Computed values

YAlSi2 in No. 164
functional: TM
remark: doubtful: it includes the strain energy of another functional's geometry
enthalpy of formation: -0.52 eV per atom